{"compound": "ordered In4Al0.5Ga0.5P3Bi2", "space_group": "C2, No. 5", "method": "DFT (PBEsol)", "average volume per atom [A^3/atom]": 28.8}
{"compound": "AsSe2", "space_group": "C2/m, No. 12", "system": "at a pressure of 4 GPa", "method": "rev-vdW-DF2", "average volume per atom [A^3/atom]": 22.5}
{"compound": "ordered Mg0.2Hg0.4Zn0.4Te", "space_group": "R3m, No. 160", "system": "29% unlike-species pairs, R3m ordering", "method": "r2SCAN meta-GGA", "average volume per atom [A^3/atom]": 32.3}
{"compound": "AlB4Sb3As2", "space_group": "R3m, No. 160", "system": "[11-20] axis strained uniaxially by +2.25%", "method": "DFT (PBEsol)", "average volume per atom [A^3/atom]": 18.0}
{"compound": "Zr5Al3", "space_group": "I4/mcm", "method": "GAM", "average volume per atom [A^3/atom]": 20.3}
{"compound": "VWIn", "space_group": "P3m1", "method": "MS-PBEl", "average volume per atom [A^3/atom]": 16.4}
{"compound": "Zr10Cu4InGa", "space_group": "Cmmm", "system": "at 10 GPa", "method": "MACE-MPA-0 (machine-learned potential)", "average volume per atom [A^3/atom]": 17.9}
{"compound": "In2PbC", "space_group": "P6_3/mmc, No. 194", "method": "PET-OMAD-S (machine-learned potential)", "average volume per atom [A^3/atom]": 20.6}
{"compound": "W4Cr9", "space_group": "R-3m", "system": "-2.4% biaxial strain in the (0001) plane", "method": "r2SCAN+rVV10", "average volume per atom [A^3/atom]": 12.4}
{"compound": "PbHg3SSe3", "space_group": "P3m1", "system": "-4.5% biaxial strain in the (0001) plane", "method": "DFT (PBEsol)", "average volume per atom [A^3/atom]": 28.6}
{"compound": "hexachlorobenzene (C6Cl6)", "method": "SCAN+rVV10", "average volume per atom [A^3/atom]": 17.7}
{"compound": "MoRuCo4", "space_group": "F-43m, No. 216", "method": "DFT (PBEsol)", "average volume per atom [A^3/atom]": 11.6}
{"compound": "MgCdGe", "space_group": "F-43m, No. 216", "system": "[111] axis strained uniaxially by +2.25%", "method": "HISS", "remark": "doubtful: the result may have an error that comes from the set-up or the analysis", "average volume per atom [A^3/atom]": 22.2}
{"compound": "Ta2NbGa2", "space_group": "P4/mbm", "method": "DFT (PBEsol)", "average volume per atom [A^3/atom]": 16.3}
{"compound": "RbLi2SbCl6", "space_group": "R-3, No. 148", "method": "SevenNet-l3i5 (machine-learned potential)", "average volume per atom [A^3/atom]": 30.4}
{"compound": "PdNi7", "space_group": "P-6m2", "method": "r2SCAN meta-GGA", "average volume per atom [A^3/atom]": 11.2}
{"compound": "C4H4BI3N2", "space_group": "P-1, No. 2", "method": "rVV10", "average volume per atom [A^3/atom]": 16.9}
{"compound": "B2 WMo", "space_group": "Pm-3m", "system": "+2% biaxial strain in the (001) plane", "method": "EAM (force field)", "average volume per atom [A^3/atom]": 16.3}
{"compound": "BaCaPb", "space_group": "Pnma, No. 62", "system": "at a pressure of 4 GPa", "method": "DFT (PBEsol)", "average volume per atom [A^3/atom]": 33.6}
{"compound": "ordered V3Sn0.5Si0.25Ge0.25", "space_group": "Fm-3, No. 202", "method": "r2SCAN meta-GGA", "average volume per atom [A^3/atom]": 14.1}
{"compound": "CoCN2", "space_group": "P6_3/mmc, No. 194", "method": "mBEEF", "average volume per atom [A^3/atom]": 9.0}
{"compound": "Y2Pt3PdZn2", "space_group": "P3m1", "method": "N12", "average volume per atom [A^3/atom]": 18.3}
{"compound": "SrBi2SnO6", "space_group": "R3, No. 146", "method": "r2SCAN meta-GGA", "average volume per atom [A^3/atom]": 15.6}
{"compound": "CoVO4", "space_group": "P2/c", "method": "SevenNet-l3i5 (machine-learned potential)", "average volume per atom [A^3/atom]": 9.4}